formula; case; method; remark; ⁶⁷Zn quadrupole coupling C_Q (eQV_zz/h) [MHz]
amorphous InGaZnO4 (cooled at 270 K/ps); Zn atom (bonded to 6 O at 1.98 to 2.42 Å), defect-free, quenched sample 7; r2SCAN with semicore states; "such values missed their lab check; a learned potential made the glass"; -22.3